At the binary-encounter-Bethe (BEB) theory on Hartree-Fock orbitals with an ωB97M-V threshold level, gaseous IF (name: iodine monofluoride) (remark: not checked against measurements) shows a total electron-impact ionization cross section at the peak of 5.78 Å² and an electron ionization (EI) cross-section peak energy of 69 eV.
According to binary-encounter-Bethe (BEB) theory on Hartree-Fock orbitals with an ωB97M-V threshold, gaseous TiF(OH)2 (name: fluorodihydroxotitanium) (remark: not checked against measurements; Hartree-Fock's electronic state may differ from DFT's) has a total electron-impact ionization cross section at the peak of 7.64 Å² and an electron ionization (EI) cross-section peak energy of 102 eV.
At the binary-encounter-Bethe (BEB) theory on Hartree-Fock orbitals with an ωB97M-V threshold level, gaseous tBuI (name: tert-butyl iodide) (remark: not checked against measurements) shows a total electron-impact ionization cross section at the peak of 16.1 Å² and an electron ionization (EI) cross-section peak energy of 66 eV.
According to binary-encounter-Bethe (BEB) theory on Hartree-Fock orbitals with an ωB97M-V threshold, gaseous CH2tBu (name: neopentyl radical) has a total electron-impact ionization cross section at the peak of 13.3 Å².
At the binary-encounter-Bethe (BEB) theory on Hartree-Fock orbitals with an ωB97M-V threshold level, gaseous CrOF (name: fluorooxochromium) (remark: not checked against measurements; its ionization threshold is unsure; Hartree-Fock's electronic state may differ from DFT's) shows a total electron-impact ionization cross section at the peak of 5.23 Å² and an electron ionization (EI) cross-section peak energy of 113 eV.
According to binary-encounter-Bethe (BEB) theory on Hartree-Fock orbitals with an ωB97M-V threshold, gaseous LaCl3(NH3) (name: amminetrichlorolanthanum) (remark: not checked against measurements; Hartree-Fock's electronic state may differ from DFT's) has a total electron-impact ionization cross section at the peak of 17.6 Å² and an electron ionization (EI) cross-section peak energy of 70 eV.
According to binary-encounter-Bethe (BEB) theory on Hartree-Fock orbitals with an ωB97M-V threshold, gaseous Mo(CO)4(OH2) (name: aquatetracarbonylmolybdenum) (remark: not checked against measurements; Hartree-Fock's electronic state may differ from DFT's) has a total electron-impact ionization cross section at the peak of 18.5 Å² and an electron ionization (EI) cross-section peak energy of 88 eV.
According to binary-encounter-Bethe (BEB) theory on Hartree-Fock orbitals with an ωB97M-V threshold, gaseous CuCp (name: (cyclopentadienyl)copper) (remark: not checked against measurements; Hartree-Fock's electronic state may differ from DFT's) has a total electron-impact ionization cross section at the peak of 13.4 Å² and an electron ionization (EI) cross-section peak energy of 86 eV.
According to binary-encounter-Bethe (BEB) theory on Hartree-Fock orbitals with an ωB97M-V threshold, gaseous Ni(PH3) (name: (phosphine)nickel) (remark: not checked against measurements; its ionization threshold is unsure; Hartree-Fock's electronic state may differ from DFT's) has a total electron-impact ionization cross section at the peak of 8.89 Å² and an electron ionization (EI) cross-section peak energy of 85 eV.
According to binary-encounter-Bethe (BEB) theory on Hartree-Fock orbitals with an ωB97M-V threshold, gaseous SeH(SMe) (name: hydrido(methanethiolato)selenium) (remark: not checked against measurements) has a total electron-impact ionization cross section at the peak of 11.2 Å² and an electron ionization (EI) cross-section peak energy of 62 eV.
According to binary-encounter-Bethe (BEB) theory on Hartree-Fock orbitals with an ωB97M-V threshold, gaseous CF3CH2OCF2CHF2 (name: 1,1,2,2-tetrafluoroethyl 2,2,2-trifluoroethyl ether) has a total electron-impact ionization cross section at the peak of 13.9 Å².
At the binary-encounter-Bethe (BEB) theory on Hartree-Fock orbitals with an ωB97M-V threshold level, gaseous HfCl2(NEt2) (name: dichloro(diethylamido)hafnium) (remark: not checked against measurements; Hartree-Fock's electronic state may differ from DFT's) shows a total electron-impact ionization cross section at the peak of 22.7 Å² and an electron ionization (EI) cross-section peak energy of 73 eV.